DFT results

Calculations on L12 CrPd3 [Pm-3m] with r²SCAN yield an elastic stiffness C11 of 211 GPa, an elastic stiffness C12 of 149 GPa and an elastic stiffness C44 of 85.9 GPa. With r²SCAN, we obtain for Fe3N [C2221, No. 20] an elastic stiffness C44 of 72.8 GPa, an elastic stiffness C55 of 100 GPa and an elastic stiffness C66 of 47.1 GPa. With r2SCAN+U+rVV10, we obtain for TiCl3 [C2/c, No. 15] an elastic stiffness C11 of 49.4 GPa, an elastic stiffness C12 of 17.7 GPa, an elastic stiffness C13 of 4.7 GPa, an elastic stiffness C22 of 48.3 GPa, an elastic stiffness C23 of 5.8 GPa and an elastic stiffness C33 of 25.2 GPa. With r²SCAN, we obtain for La4InGa [C2/m, No. 12] an elastic stiffness C46 of -0.1 GPa.